Relaxed structures from a DFT study of the reaction O-H* + Sn(OMe)4 → O-Sn(OMe)3* + MeOH (first ligand exchange) on hydroxylated β-Ga2O3(010), with 5.8 terminal OH and 5.8 bridging OH per nm²

They can include metastable forms and reference structures, such as a clean host or a free molecule. Learned potentials proposed many of the starting structures, and made any amorphous part.

A slab (C3Ga48H40O91Sn), relaxed in r2SCAN+rVV10 with the first 64 atoms held:
183
Lattice="11.595 0 0 -2.9132 11.8541 0 0 0 30" pbc="T T F"
H 0.086 2.013 6
H 5.876 2.017 6.003
H 3.481 5.823 6.08
H 9.279 5.826 6.08
H 0.776 6.104 6.14
H 6.575 6.106 6.142
H 3.143 9.469 6.338
H 8.938 9.467 6.337
O 2.661 6.245 6.365
O 8.458 6.245 6.366
O -0.102 5.953 6.536
O 5.697 5.956 6.537
O 2.764 10.25 6.752
O 8.56 10.249 6.75
O -0.211 1.915 6.909
O 5.583 1.913 6.912
H -0.789 7.461 7.335
H 5.008 7.463 7.335
H 4.661 0.448 7.402
H 10.461 0.448 7.402
H -1.98 11.414 7.382
H 3.818 11.414 7.382
H 4.384 3.201 7.571
H 10.173 3.206 7.567
Ga 0.117 4.928 8.009
Ga 5.914 4.929 8.009
Ga 2.827 6.977 7.999
Ga 8.624 6.977 8
O 1.466 0.061 8.066
O 7.263 0.061 8.067
O -1.32 7.886 8.054
O 4.477 7.888 8.054
O 1.3 11.826 8.139
O 7.098 11.827 8.137
O 1.547 3.789 8.156
O 7.344 3.789 8.156
O 4.306 3.982 8.152
O 10.102 3.982 8.155
O 1.374 8.075 8.207
O 7.172 8.075 8.207
Ga 1.709 9.922 8.244
Ga 7.506 9.922 8.243
Ga 1.116 1.959 8.26
Ga 6.912 1.959 8.261
Ga 2.921 4.041 9.534
Ga 8.717 4.042 9.535
Ga 4.236 1.048 9.645
Ga 10.034 1.049 9.644
O 2.686 2.036 9.598
O 8.483 2.036 9.598
O 0.06 5.902 9.586
O 5.857 5.903 9.587
O 2.857 5.961 9.554
O 8.654 5.961 9.555
Ga -0.029 7.827 9.558
Ga 5.768 7.827 9.558
O 0.17 9.835 9.603
O 5.967 9.835 9.604
Ga -1.381 10.825 9.586
Ga 4.416 10.825 9.586
O 2.834 9.941 9.747
O 8.632 9.941 9.747
O 0.026 1.931 9.768
O 5.823 1.93 9.769
O -1.287 7.877 11.04
O 4.508 7.878 11.043
O 1.539 3.853 11.134
O 7.341 3.852 11.141
O 4.145 3.982 11.055
O 9.939 3.984 11.074
Ga -0.04 4.844 11.082
Ga 5.76 4.84 11.08
Ga 2.901 7 11.07
Ga 8.699 6.999 11.071
O 1.331 8.009 11.141
O 7.13 8.007 11.133
O 4.397 11.827 11.141
O 4.275 0.046 11.182
O 10.07 0.049 11.186
Ga 1.323 1.878 11.223
Ga 7.129 1.885 11.21
Ga 1.541 9.991 11.209
Ga 7.349 9.988 11.203
O -1.405 11.82 11.156
Ga 2.979 4.049 12.58
Ga 8.783 4.055 12.614
O 0.032 5.888 12.6
O 5.839 5.884 12.596
O 2.814 5.965 12.589
O 8.615 5.977 12.6
Ga -0.115 7.816 12.563
Ga 5.679 7.8 12.566
O 0.099 9.816 12.637
O 5.898 9.798 12.63
Ga 4.338 1.068 12.715
Ga 10.154 1.07 12.723
O 5.95 1.936 12.724
O 2.766 2.062 12.655
O 8.568 2.055 12.678
O 2.709 9.94 12.738
O 8.513 9.936 12.728
Ga -1.474 10.82 12.714
Ga 4.325 10.792 12.663
O 0.167 1.937 12.75
O 4.278 3.989 14.022
O -1.385 7.901 14.008
O 4.377 7.883 14.01
O 10.01 4.018 14.108
Ga 0.032 4.861 14.123
Ga 5.87 4.863 14.125
Ga 2.805 6.967 14.126
Ga 8.62 7.026 14.109
O 7.025 7.95 14.138
O 4.284 0.044 14.239
O 10.08 0.024 14.241
Ga 7.184 1.893 14.203
O 1.622 3.911 14.182
O 7.432 3.885 14.182
O 1.264 7.975 14.158
Ga 7.241 9.947 14.199
Ga 1.446 9.975 14.222
O 4.399 11.818 14.197
Ga 1.437 1.915 14.269
O -1.445 11.837 14.271
Ga 5.485 7.838 15.527
Ga -0.262 7.869 15.521
O 2.842 2.154 15.618
Ga 3.205 4.008 15.567
O 2.842 5.915 15.647
O 0.107 5.974 15.606
O 5.87 5.953 15.624
O 0.068 9.723 15.575
O 5.853 9.696 15.594
O 5.984 1.859 15.743
O 0.056 2.033 15.657
O 8.596 2.068 15.718
Ga 8.89 4.12 15.68
O 8.723 6.053 15.67
O 8.567 9.817 15.663
Ga 4.405 10.792 15.713
Ga 10.134 1.007 15.792
Ga 4.303 1.06 15.789
O 2.75 9.96 15.791
Ga -1.401 10.79 15.802
H -0.157 2.869 16.152
H 9.255 6.57 16.346
H -0.307 5.504 16.366
H 5.403 5.46 16.351
H 3.352 6.389 16.359
H 8.023 10.127 16.415
H 2.207 10.417 16.487
O 10.397 4.03 16.849
O 7.474 4.024 17.048
O 4.28 4.279 17.036
O 4.428 7.576 17.023
O -1.263 7.589 17.059
O 1.33 11.791 17.232
O 7.27 11.77 17.247
H 3.959 8.356 17.329
O 4.642 11.748 17.305
Sn 7.227 2.006 17.374
H 4.591 3.492 17.509
H -1.566 8.386 17.504
O -1.597 11.465 17.459
H 5.596 11.622 17.563
H 10.138 3.725 17.728
H 8.142 11.852 17.68
H 7.576 5.953 17.757
H -0.72 11.731 17.77
H 4.654 0.447 17.953
C 7.348 4.955 18.129
O 5.561 2.03 18.5
H 6.317 4.95 18.488
O 8.656 2.207 18.748
H 8.033 4.696 18.94
H 8.171 0.463 19.818
H 9.875 0.934 19.819
C 8.852 1.322 19.833
C 5.593 2.298 19.899
H 4.668 2.809 20.174
H 6.436 2.935 20.176
H 5.664 1.368 20.472
H 8.695 1.852 20.779

A slab (C3Ga48H40O91Sn), relaxed in r2SCAN+rVV10 with the first 64 atoms held:
183
Lattice="11.595 0 0 -2.9132 11.8541 0 0 0 30" pbc="T T F"
H 0.086 2.013 6
H 5.876 2.017 6.003
H 3.481 5.823 6.08
H 9.279 5.826 6.08
H 0.776 6.104 6.14
H 6.575 6.106 6.142
H 3.143 9.469 6.338
H 8.938 9.467 6.337
O 2.661 6.245 6.365
O 8.458 6.245 6.366
O -0.102 5.953 6.536
O 5.697 5.956 6.537
O 2.764 10.25 6.752
O 8.56 10.249 6.75
O -0.211 1.915 6.909
O 5.583 1.913 6.912
H -0.789 7.461 7.335
H 5.008 7.463 7.335
H 4.661 0.448 7.402
H 10.461 0.448 7.402
H -1.98 11.414 7.382
H 3.818 11.414 7.382
H 4.384 3.201 7.571
H 10.173 3.206 7.567
Ga 0.117 4.928 8.009
Ga 5.914 4.929 8.009
Ga 2.827 6.977 7.999
Ga 8.624 6.977 8
O 1.466 0.061 8.066
O 7.263 0.061 8.067
O -1.32 7.886 8.054
O 4.477 7.888 8.054
O 1.3 11.826 8.139
O 7.098 11.827 8.137
O 1.547 3.789 8.156
O 7.344 3.789 8.156
O 4.306 3.982 8.152
O 10.102 3.982 8.155
O 1.374 8.075 8.207
O 7.172 8.075 8.207
Ga 1.709 9.922 8.244
Ga 7.506 9.922 8.243
Ga 1.116 1.959 8.26
Ga 6.912 1.959 8.261
Ga 2.921 4.041 9.534
Ga 8.717 4.042 9.535
Ga 4.236 1.048 9.645
Ga 10.034 1.049 9.644
O 2.686 2.036 9.598
O 8.483 2.036 9.598
O 0.06 5.902 9.586
O 5.857 5.903 9.587
O 2.857 5.961 9.554
O 8.654 5.961 9.555
Ga -0.029 7.827 9.558
Ga 5.768 7.827 9.558
O 0.17 9.835 9.603
O 5.967 9.835 9.604
Ga -1.381 10.825 9.586
Ga 4.416 10.825 9.586
O 2.834 9.941 9.747
O 8.632 9.941 9.747
O 0.026 1.931 9.768
O 5.823 1.93 9.769
O -1.286 7.877 11.041
O 4.508 7.876 11.043
O 1.54 3.855 11.137
O 7.343 3.852 11.138
O 4.146 3.986 11.056
O 9.941 3.984 11.071
Ga -0.04 4.846 11.083
Ga 5.763 4.843 11.082
Ga 2.901 6.998 11.072
Ga 8.701 6.999 11.07
O 1.331 8.008 11.142
O 7.13 8.005 11.135
O -1.407 11.826 11.149
O 4.398 11.825 11.141
O 4.271 0.047 11.182
O 10.074 0.047 11.187
Ga 1.321 1.884 11.223
Ga 7.129 1.883 11.207
Ga 1.543 9.991 11.21
Ga 7.347 9.986 11.205
Ga 2.986 4.052 12.582
Ga 8.784 4.052 12.609
O 0.034 5.888 12.604
O 5.838 5.883 12.602
O 2.811 5.965 12.595
O 8.615 5.973 12.597
Ga -0.114 7.818 12.566
Ga 5.679 7.8 12.567
O 0.099 9.816 12.64
O 5.901 9.795 12.63
Ga 4.338 1.068 12.718
Ga 10.154 1.067 12.723
O 5.95 1.937 12.717
O 2.766 2.068 12.659
O 8.569 2.052 12.671
O 2.708 9.942 12.738
O 8.514 9.934 12.731
Ga -1.474 10.816 12.695
Ga 4.327 10.787 12.662
O 0.16 1.949 12.75
O 4.276 3.98 14.031
O -1.393 7.901 14.006
O 4.376 7.886 14.006
O 10.017 4.007 14.1
Ga 0.032 4.862 14.127
Ga 5.868 4.862 14.135
Ga 2.802 6.975 14.13
Ga 8.618 7.014 14.11
O 7.032 7.955 14.147
O 1.469 0.001 14.233
O 10.094 0.019 14.243
O 4.282 0.052 14.242
Ga 7.185 1.889 14.195
O 1.618 3.902 14.201
O 7.433 3.886 14.171
O 1.256 7.98 14.163
Ga 7.251 9.941 14.209
Ga 1.45 9.982 14.233
O 4.404 11.816 14.192
Ga 1.435 1.925 14.258
Ga 5.477 7.843 15.528
Ga -0.279 7.869 15.523
Ga 3.213 4.006 15.584
O 2.835 5.913 15.643
O 0.104 5.977 15.61
O 5.857 5.959 15.626
O 0.049 9.721 15.589
O 5.854 9.702 15.591
O 5.991 1.87 15.727
O 0.071 2.001 15.71
O 2.834 2.142 15.661
O 8.595 2.06 15.698
Ga 8.887 4.109 15.666
O 8.718 6.038 15.665
O 8.585 9.851 15.709
Ga 4.396 10.788 15.71
Ga 10.117 0.999 15.793
Ga 4.325 1.066 15.813
O 2.746 9.954 15.78
Ga -1.393 10.827 15.764
H -0.193 2.865 16.148
H 9.247 6.553 16.348
H -0.306 5.504 16.37
H 5.387 5.457 16.354
H 3.342 6.387 16.358
H 8.03 10.248 16.421
H 2.202 10.464 16.462
O 10.405 4.003 16.828
O 7.48 4.028 17.029
O 4.296 4.313 17.03
O 4.404 7.598 17.012
H 1.556 0.84 17.126
O -1.289 7.573 17.055
O 1.495 11.744 17.197
O 7.258 11.687 17.211
H 3.915 8.378 17.289
O -1.363 11.748 17.331
O 4.612 11.753 17.303
Sn 7.215 2.014 17.376
H -1.69 8.356 17.439
H 0.6 11.584 17.541
H 4.608 3.575 17.579
H 5.566 11.634 17.556
H 10.136 3.637 17.683
H 10.906 0.069 17.795
H 7.171 5.921 17.777
C 7.474 4.938 18.136
O 8.824 2.137 18.573
O 5.647 2.299 18.552
H 8.465 5.005 18.591
H 6.754 4.589 18.877
H 5.642 0.442 19.522
C 5.314 1.476 19.66
H 8.591 0.45 19.796
H 4.227 1.465 19.768
C 8.88 1.508 19.837
H 9.909 1.556 20.206
H 5.752 1.875 20.581
H 8.235 2.007 20.57

A slab (C3Ga48H40O91Sn), relaxed in r2SCAN+rVV10 with the first 64 atoms held:
183
Lattice="11.595 0 0 -2.9132 11.8541 0 0 0 30" pbc="T T F"
H 0.086 2.013 6
H 5.876 2.017 6.003
H 3.481 5.823 6.08
H 9.279 5.826 6.08
H 0.776 6.104 6.14
H 6.575 6.106 6.142
H 3.143 9.469 6.338
H 8.938 9.467 6.337
O 2.661 6.245 6.365
O 8.458 6.245 6.366
O -0.102 5.953 6.536
O 5.697 5.956 6.537
O 2.764 10.25 6.752
O 8.56 10.249 6.75
O -0.211 1.915 6.909
O 5.583 1.913 6.912
H -0.789 7.461 7.335
H 5.008 7.463 7.335
H 4.661 0.448 7.402
H 10.461 0.448 7.402
H -1.98 11.414 7.382
H 3.818 11.414 7.382
H 4.384 3.201 7.571
H 10.173 3.206 7.567
Ga 0.117 4.928 8.009
Ga 5.914 4.929 8.009
Ga 2.827 6.977 7.999
Ga 8.624 6.977 8
O 1.466 0.061 8.066
O 7.263 0.061 8.067
O -1.32 7.886 8.054
O 4.477 7.888 8.054
O 1.3 11.826 8.139
O 7.098 11.827 8.137
O 1.547 3.789 8.156
O 7.344 3.789 8.156
O 4.306 3.982 8.152
O 10.102 3.982 8.155
O 1.374 8.075 8.207
O 7.172 8.075 8.207
Ga 1.709 9.922 8.244
Ga 7.506 9.922 8.243
Ga 1.116 1.959 8.26
Ga 6.912 1.959 8.261
Ga 2.921 4.041 9.534
Ga 8.717 4.042 9.535
Ga 4.236 1.048 9.645
Ga 10.034 1.049 9.644
O 2.686 2.036 9.598
O 8.483 2.036 9.598
O 0.06 5.902 9.586
O 5.857 5.903 9.587
O 2.857 5.961 9.554
O 8.654 5.961 9.555
Ga -0.029 7.827 9.558
Ga 5.768 7.827 9.558
O 0.17 9.835 9.603
O 5.967 9.835 9.604
Ga -1.381 10.825 9.586
Ga 4.416 10.825 9.586
O 2.834 9.941 9.747
O 8.632 9.941 9.747
O 0.026 1.931 9.768
O 5.823 1.93 9.769
O -1.288 7.876 11.041
O 4.509 7.879 11.042
O 1.539 3.853 11.134
O 7.343 3.854 11.14
O 4.146 3.984 11.055
O 9.939 3.982 11.073
Ga -0.039 4.843 11.08
Ga 5.761 4.843 11.083
Ga 2.901 7.001 11.07
Ga 8.7 6.997 11.073
O 1.329 8.007 11.137
O 7.131 8.008 11.138
O 4.399 11.829 11.137
O 4.274 0.046 11.18
O 10.071 0.048 11.188
Ga 1.324 1.88 11.223
Ga 7.13 1.886 11.206
Ga 1.538 9.99 11.206
Ga 7.352 9.988 11.206
O -1.408 11.82 11.156
Ga 2.982 4.052 12.582
Ga 8.784 4.055 12.613
O 0.03 5.883 12.599
O 5.843 5.888 12.6
O 2.815 5.966 12.589
O 8.612 5.975 12.603
Ga -0.115 7.812 12.565
Ga 5.677 7.802 12.567
O 0.096 9.814 12.633
O 5.898 9.797 12.634
Ga 4.341 1.069 12.714
Ga 10.156 1.071 12.724
O 5.95 1.941 12.716
O 2.768 2.064 12.655
O 8.569 2.054 12.678
O 2.709 9.936 12.73
O 8.51 9.941 12.739
Ga -1.474 10.819 12.712
Ga 4.322 10.79 12.655
O 0.168 1.937 12.752
O 4.281 3.992 14.023
O -1.391 7.897 14.007
O 4.378 7.888 14.01
O 10.011 4.009 14.107
Ga 0.034 4.854 14.121
Ga 5.871 4.87 14.133
Ga 2.804 6.971 14.126
Ga 8.618 7.019 14.116
O 1.258 7.968 14.147
O 4.288 0.048 14.232
O 10.085 0.022 14.247
Ga 7.179 1.894 14.196
O 1.624 3.906 14.184
O 7.432 3.889 14.181
O 7.029 7.957 14.153
Ga 7.234 9.948 14.208
Ga 1.445 9.977 14.217
O 4.399 11.817 14.186
Ga 1.449 1.917 14.266
O -1.444 11.84 14.267
Ga 5.478 7.842 15.532
Ga -0.265 7.863 15.518
O 2.85 2.156 15.63
Ga 3.222 4.008 15.578
O 2.838 5.913 15.643
O 0.104 5.97 15.601
O 5.865 5.959 15.632
O 0.06 9.712 15.561
O 5.853 9.708 15.609
O 5.98 1.87 15.726
O 0.072 2.007 15.666
O 8.587 2.067 15.716
Ga 8.885 4.109 15.676
O 8.716 6.044 15.677
O 8.562 9.865 15.687
Ga 4.376 10.775 15.69
Ga 10.123 1.007 15.783
Ga 4.308 1.059 15.805
O 2.735 9.936 15.767
Ga -1.385 10.801 15.796
H -0.144 2.851 16.146
H -0.304 5.501 16.364
H 5.39 5.454 16.356
H 3.344 6.386 16.358
H 9.233 6.559 16.362
H 2.19 10.444 16.449
H 8.048 10.063 16.487
O 10.406 4.013 16.836
O 4.307 4.315 17.026
O 4.41 7.598 17.02
O 7.488 4.013 17.06
O -1.257 7.591 17.062
O 1.487 11.745 17.189
O 10.182 0.055 17.343
H 3.921 8.379 17.295
O 4.56 11.729 17.291
Sn 7.199 1.993 17.37
H -1.503 8.387 17.542
O -1.265 11.434 17.475
H 5.514 11.595 17.524
H 4.613 3.576 17.576
H 0.6 11.613 17.568
H 0.861 0.077 17.722
H 10.152 3.694 17.711
H 7.262 5.932 17.766
H 9.96 0.709 18.041
C 7.456 4.933 18.155
O 8.797 1.99 18.639
O 5.68 2.316 18.596
H 8.409 4.936 18.693
H 6.651 4.651 18.833
H 5.648 0.425 19.504
H 4.175 1.381 19.63
C 5.266 1.441 19.635
C 8.572 2.038 20.042
H 7.857 2.822 20.312
H 8.192 1.084 20.425
H 9.521 2.253 20.54
H 5.594 1.828 20.605

A slab (C3Ga48H40O91Sn), relaxed in r2SCAN+rVV10 with the first 64 atoms held:
183
Lattice="11.595 0 0 -2.9132 11.8541 0 0 0 30" pbc="T T F"
H 0.086 2.013 6
H 5.876 2.017 6.003
H 3.481 5.823 6.08
H 9.279 5.826 6.08
H 0.776 6.104 6.14
H 6.575 6.106 6.142
H 3.143 9.469 6.338
H 8.938 9.467 6.337
O 2.661 6.245 6.366
O 8.458 6.245 6.366
O -0.102 5.953 6.536
O 5.697 5.956 6.538
O 8.56 10.249 6.75
O 2.764 10.25 6.752
O -0.211 1.915 6.909
O 5.583 1.913 6.912
H -0.789 7.461 7.334
H 5.008 7.463 7.335
H 4.661 0.448 7.402
H 10.461 0.448 7.402
H -1.98 11.414 7.382
H 3.818 11.414 7.382
H 4.384 3.201 7.571
H 10.173 3.206 7.567
Ga 0.117 4.928 8.009
Ga 5.914 4.929 8.009
Ga 2.827 6.977 7.999
Ga 8.624 6.977 8
O 1.466 0.061 8.066
O 7.262 0.062 8.067
O -1.32 7.886 8.054
O 4.476 7.888 8.054
O 1.3 11.826 8.138
O 7.098 11.827 8.137
O 1.547 3.789 8.156
O 7.344 3.789 8.156
O 4.306 3.982 8.152
O 10.102 3.982 8.155
O 1.374 8.075 8.206
O 7.172 8.075 8.206
Ga 1.709 9.922 8.244
Ga 7.506 9.922 8.244
Ga 1.116 1.959 8.26
Ga 6.912 1.959 8.261
Ga 2.921 4.041 9.534
Ga 8.717 4.042 9.535
Ga 4.236 1.048 9.644
Ga 10.034 1.049 9.644
O 2.686 2.036 9.598
O 8.483 2.036 9.598
O 0.06 5.902 9.586
O 5.857 5.903 9.587
O 2.857 5.961 9.554
O 8.654 5.961 9.554
Ga -0.03 7.827 9.558
Ga 5.768 7.827 9.558
O 0.17 9.834 9.603
O 5.967 9.835 9.604
Ga -1.381 10.825 9.586
Ga 4.416 10.825 9.586
O 2.834 9.941 9.747
O 8.632 9.941 9.747
O 0.026 1.931 9.768
O 5.823 1.93 9.769
O -1.289 7.875 11.04
O 4.51 7.877 11.045
O 1.541 3.854 11.133
O 7.342 3.853 11.142
O 4.146 3.987 11.056
O 9.937 3.98 11.073
Ga -0.041 4.839 11.078
Ga 5.761 4.845 11.084
Ga 2.901 7.001 11.071
Ga 8.698 6.997 11.073
O 1.327 8.006 11.133
O 7.13 8.009 11.14
O 4.399 11.826 11.144
O 4.272 0.046 11.179
O 10.071 0.049 11.187
Ga 1.325 1.88 11.223
Ga 7.131 1.883 11.207
Ga 1.539 9.989 11.198
Ga 7.35 9.989 11.211
O -1.407 11.821 11.154
Ga 2.981 4.055 12.582
Ga 8.782 4.053 12.614
O 0.022 5.877 12.598
O 5.848 5.888 12.602
O 2.815 5.97 12.592
O 8.614 5.976 12.605
Ga -0.116 7.805 12.561
Ga 5.677 7.804 12.572
O 0.095 9.815 12.627
O 5.897 9.799 12.639
Ga 4.339 1.068 12.712
Ga 10.157 1.073 12.723
O 0.169 1.94 12.747
O 5.949 1.938 12.715
O 2.769 2.064 12.655
O 8.565 2.051 12.68
O 2.712 9.934 12.716
O 8.51 9.939 12.741
Ga -1.478 10.82 12.71
Ga 4.324 10.794 12.671
O 4.276 3.996 14.022
O -1.395 7.905 14.005
O 4.389 7.883 14.021
O 10.011 4.002 14.108
Ga 0.032 4.851 14.121
Ga 5.872 4.862 14.133
Ga 2.808 6.982 14.127
Ga 8.617 7.02 14.117
O 1.245 7.957 14.125
O 4.297 0.043 14.235
O 10.082 0.026 14.238
Ga 7.173 1.892 14.198
O 1.626 3.91 14.187
O 7.44 3.886 14.184
O 7.034 7.968 14.166
Ga 1.436 9.968 14.182
Ga 7.243 9.957 14.222
O 4.383 11.814 14.215
Ga 1.443 1.917 14.266
O -1.433 11.839 14.263
Ga 5.497 7.844 15.54
Ga -0.267 7.862 15.511
O 0.059 2.011 15.64
O 2.844 2.157 15.631
Ga 3.216 4.015 15.576
O 2.835 5.929 15.647
O 0.103 5.971 15.6
O 5.868 5.951 15.625
O 0.077 9.712 15.565
O 5.847 9.719 15.618
O 5.947 1.954 15.705
O 8.567 2.027 15.735
Ga 8.888 4.11 15.676
O 8.723 6.043 15.675
O 2.758 9.834 15.689
O 8.562 9.884 15.713
Ga 4.379 10.774 15.727
Ga 10.123 0.987 15.798
Ga 4.312 1.079 15.785
Ga -1.377 10.8 15.797
H -0.149 2.849 16.132
H -0.303 5.503 16.364
H 5.387 5.457 16.353
H 3.336 6.383 16.372
H 9.245 6.561 16.357
H 2.174 10.215 16.383
H 8.035 10.198 16.478
O 10.408 4.005 16.831
O 4.283 4.336 17.032
O 7.512 4.02 17.072
O -1.263 7.589 17.054
O 4.49 7.576 17.061
O 1.516 11.77 17.197
O 4.116 11.725 17.332
O 7.374 11.808 17.268
Sn 7.179 2.011 17.36
H -1.569 8.386 17.496
H 4.148 8.368 17.481
O -1.201 11.478 17.455
H 3.139 11.629 17.52
H 4.606 3.598 17.575
H 0.636 11.65 17.605
H 0.907 0.088 17.72
H 10.167 3.668 17.703
H 7.267 5.939 17.774
H 9.779 0.39 17.977
C 7.484 4.945 18.163
O 8.768 1.868 18.595
O 5.646 2.379 18.569
H 8.445 4.963 18.686
H 6.693 4.652 18.854
H 4.117 1.532 19.642
H 5.607 0.587 19.665
C 5.208 1.607 19.671
C 8.569 1.792 19.998
H 8.093 0.85 20.293
H 7.953 2.619 20.369
H 9.545 1.848 20.487
H 5.502 2.085 20.612

A slab (C3Ga48H40O91Sn), relaxed in r2SCAN+rVV10 with the first 64 atoms held:
183
Lattice="11.595 0 0 -2.9132 11.8541 0 0 0 30" pbc="T T F"
H 0.086 2.013 6
H 5.876 2.017 6.003
H 3.481 5.823 6.08
H 9.279 5.826 6.08
H 0.776 6.104 6.14
H 6.575 6.106 6.142
H 3.143 9.469 6.338
H 8.938 9.467 6.337
O 2.661 6.245 6.366
O 8.458 6.245 6.366
O -0.102 5.953 6.536
O 5.697 5.956 6.538
O 8.56 10.249 6.75
O 2.764 10.25 6.752
O -0.211 1.915 6.909
O 5.583 1.913 6.912
H -0.789 7.461 7.334
H 5.008 7.463 7.335
H 4.661 0.448 7.402
H 10.461 0.448 7.402
H -1.98 11.414 7.382
H 3.818 11.414 7.382
H 4.384 3.201 7.571
H 10.173 3.206 7.567
Ga 0.117 4.928 8.009
Ga 5.914 4.929 8.009
Ga 2.827 6.977 7.999
Ga 8.624 6.977 8
O 1.466 0.061 8.066
O 7.262 0.062 8.067
O -1.32 7.886 8.054
O 4.476 7.888 8.054
O 1.3 11.826 8.138
O 7.098 11.827 8.137
O 1.547 3.789 8.156
O 7.344 3.789 8.156
O 4.306 3.982 8.152
O 10.102 3.982 8.155
O 1.374 8.075 8.206
O 7.172 8.075 8.206
Ga 1.709 9.922 8.244
Ga 7.506 9.922 8.244
Ga 1.116 1.959 8.26
Ga 6.912 1.959 8.261
Ga 2.921 4.041 9.534
Ga 8.717 4.042 9.535
Ga 4.236 1.048 9.644
Ga 10.034 1.049 9.644
O 2.686 2.036 9.598
O 8.483 2.036 9.598
O 0.06 5.902 9.586
O 5.857 5.903 9.587
O 2.857 5.961 9.554
O 8.654 5.961 9.554
Ga -0.03 7.827 9.558
Ga 5.768 7.827 9.558
O 0.17 9.834 9.603
O 5.967 9.835 9.604
Ga -1.381 10.825 9.586
Ga 4.416 10.825 9.586
O 2.834 9.941 9.747
O 8.632 9.941 9.747
O 0.026 1.931 9.768
O 5.823 1.93 9.769
O 9.95 3.973 11.048
O -1.291 7.888 11.039
O 4.513 7.872 11.038
O 1.543 3.847 11.141
O 7.342 3.844 11.133
O 4.153 3.982 11.051
Ga -0.034 4.84 11.07
Ga 5.766 4.844 11.081
Ga 2.898 7.006 11.069
Ga 8.706 7.003 11.07
O 1.329 8.013 11.132
O 7.137 8.012 11.145
O 4.405 11.821 11.148
O 4.269 0.048 11.185
O 10.077 0.048 11.189
Ga 1.329 1.873 11.22
Ga 7.123 1.871 11.212
Ga 1.54 9.988 11.225
Ga 7.351 9.99 11.219
O -1.409 11.821 11.155
Ga 8.784 4.047 12.56
Ga 2.994 4.058 12.57
O 0.031 5.906 12.566
O 5.861 5.885 12.596
O 2.804 5.969 12.589
O 8.623 5.958 12.585
Ga -0.124 7.837 12.571
Ga 5.687 7.805 12.56
O 0.091 9.81 12.648
O 5.9 9.8 12.649
Ga 4.35 1.048 12.725
Ga 10.157 1.057 12.73
O 5.964 1.919 12.739
O 2.78 2.063 12.669
O 8.579 2.056 12.665
O 2.705 9.95 12.733
Ga -1.466 10.812 12.709
Ga 4.321 10.801 12.687
O 0.168 1.932 12.75
O 8.504 9.958 12.765
O 4.268 4.014 14.023
O 10.094 3.992 14.014
O 4.411 7.833 13.984
O -1.434 7.856 14.017
Ga 0.076 4.909 14.087
Ga 5.863 4.885 14.138
Ga 8.592 6.949 14.13
Ga 2.795 7.008 14.117
O 1.204 7.935 14.131
O 1.478 0.002 14.248
Ga 1.421 1.92 14.246
Ga 7.231 1.892 14.22
O 1.615 3.904 14.19
O 7.445 3.924 14.156
O 7.05 7.944 14.183
Ga 7.242 9.948 14.247
O 4.39 11.825 14.239
O 4.277 0.033 14.277
O 10.082 0.036 14.271
Ga 1.528 9.928 14.334
Ga 8.982 4.011 15.507
Ga 5.466 7.838 15.538
Ga -0.318 7.853 15.526
O 5.845 2.084 15.581
Ga 3.181 4.051 15.554
O 2.81 5.939 15.63
O 0.081 5.96 15.616
O 0.029 9.685 15.613
O 5.869 9.698 15.606
Ga 4.27 1.119 15.741
O 0.057 1.942 15.739
O 2.789 2.182 15.656
O 8.562 2.171 15.653
O 5.867 5.935 15.679
O 8.636 5.89 15.68
O 2.787 9.707 15.669
Ga 4.283 10.649 15.674
Ga 10.007 1.053 15.791
O 8.577 9.953 15.8
Ga -1.357 10.844 15.79
H -0.077 2.776 16.236
H -0.373 5.462 16.333
H 3.336 6.439 16.332
H 9.185 6.417 16.348
H 5.315 5.459 16.367
H 6.162 2.329 16.483
H 8.018 10.312 16.518
O 10.314 4.02 16.868
O 4.281 7.644 16.949
H 3.636 8.368 16.888
O 4.244 4.332 17.034
O -1.422 7.518 17.001
H 1.598 0.844 17.186
H -1.912 8.293 17.292
O 4.437 11.546 17.325
O -1.025 11.785 17.315
O 7.022 11.849 17.293
O 4.539 0.358 17.417
H 4.627 3.575 17.499
H 5.416 11.644 17.531
H 3.65 0.024 17.693
H 10.017 4.151 17.772
H 6.994 4.305 17.954
H 10.266 0.425 18.089
O 6.075 2.489 18.183
C 7.017 3.456 18.646
Sn 6.189 0.557 18.742
H 8.026 3.037 18.693
H 0.999 10.168 19.206
H 6.742 3.824 19.638
O 7.876 0.747 19.768
H 0.226 11.645 19.827
C 1.014 10.908 20.013
O 2.289 11.514 20.171
H 0.787 10.395 20.95
C 7.861 0.956 21.17
H 7.38 1.904 21.443
H 8.898 0.995 21.515
H 7.347 0.149 21.698
